DFT results

## Ag in place of one Si atom 4.2 Å below the Si-terminated TaSi2(10-12) surface
rev-vdW-DF2 results
z(Ag) − z(top atoms of clean surface): -4.06 Å
distance of Ag from the ideal lattice position: 0.11 Å
d$_{min}$(Ag–Si): 2.56 Å
d$_{min}$(Ag–Ta): 2.75 Å
partial charge on Ag from Bader analysis: -0.57 e
max. host atom displacement: 0.26 Å

## Ag_Co defect 2.1 Å beneath the Al/Co-terminated (110) surface of CoAl
rev-vdW-DF2 results
remark: run without spin, though it may be magnetic
z(Ag) − z(top atoms of clean surface): -2.03 Å
distance of Ag from the ideal lattice position: 0.11 Å
d$_{min}$(Ag–Al): 2.55 Å
d$_{min}$(Ag–Co): 2.74 Å
partial charge on Ag from Bader analysis: -1.28 e
max. host atom displacement: 0.27 Å

## Ag substituting for one Mo atom 0.7 Å beneath the stepped Mo(321) surface
rev-vdW-DF2 results
z(Ag) − z(top atoms of clean surface): -0.30 Å
distance of Ag from the ideal lattice position: 0.46 Å
d$_{min}$(Ag–Mo): 2.81 Å
partial charge on Ag from Bader analysis: -0.45 e
max. host atom displacement: 0.16 Å

## δ-Ni$_2$Si(100) slab in which one Ni atom 0.7 Å below the Ni-terminated surface is replaced by Ag, b < a < c setting, Ag relaxes off-site
rev-vdW-DF2 results
z(Ag) − z(top atoms of clean surface): 0.22 Å
distance of Ag from the ideal lattice position: 0.91 Å
d$_{min}$(Ag–Si): 2.45 Å
d$_{min}$(Ag–Ni): 2.67 Å
partial charge on Ag from Bader analysis: -0.16 e
max. host atom displacement: 0.18 Å

## Ag_Ni defect 2.1 Å beneath the Al/Ni-terminated (110) surface of NiAl
rev-vdW-DF2 results
z(Ag) − z(top atoms of clean surface): -2.06 Å
distance of Ag from the ideal lattice position: 0.08 Å
d$_{min}$(Ag–Al): 2.58 Å
d$_{min}$(Ag–Ni): 2.79 Å
partial charge on Ag from Bader analysis: -1.35 e
max. host atom displacement: 0.22 Å

## one Ag atom filling a single Mo vacancy 1.5 Å beneath the Si-terminated (110) facet of Mo$_3$Si, Ag does not stay on-site when relaxed
rev-vdW-DF2 results
z(Ag) − z(top atoms of clean surface): 0.24 Å
distance of Ag from the ideal lattice position: 1.77 Å
d$_{min}$(Ag–Si): 2.39 Å
d$_{min}$(Ag–Mo): 2.88 Å
partial charge on Ag from Bader analysis: -0.44 e
max. host atom displacement: 0.21 Å

## Ag substituting for one Rh atom at a depth of 5.2 Å in Rh(110)
rev-vdW-DF2 results
z(Ag) − z(top atoms of clean surface): -5.23 Å
distance of Ag from the ideal lattice position: 0.00 Å
d$_{min}$(Ag–Rh): 2.69 Å
partial charge on Ag from Bader analysis: 0.03 e
max. host atom displacement: 0.08 Å

## Ni/Si-terminated NiSi(111) with one Si atom in the outermost plane replaced by Ag, lattice parameters b < a < c
rev-vdW-DF2 results
z(Ag) − z(top atoms of clean surface): 0.39 Å
distance of Ag from the ideal lattice position: 0.51 Å
d$_{min}$(Ag–Ni): 2.59 Å
d$_{min}$(Ag–Si): 2.80 Å
partial charge on Ag from Bader analysis: 0.02 e
max. host atom displacement: 0.20 Å

## Ag substituting for one W atom at a depth of 4.6 Å in W(100)
rev-vdW-DF2 results
z(Ag) − z(top atoms of clean surface): -4.66 Å
distance of Ag from the ideal lattice position: 0.02 Å
d$_{min}$(Ag–W): 2.77 Å
partial charge on Ag from Bader analysis: -0.51 e
max. host atom displacement: 0.05 Å

## Ag_Si defect in the topmost plane of the Si-terminated (10-12) surface of NbSi$_2$
rev-vdW-DF2 results
z(Ag) − z(top atoms of clean surface): 0.62 Å
distance of Ag from the ideal lattice position: 0.65 Å
d$_{min}$(Ag–Nb): 2.84 Å
d$_{min}$(Ag–Si): 3.01 Å
partial charge on Ag from Bader analysis: -0.31 e
max. host atom displacement: 0.08 Å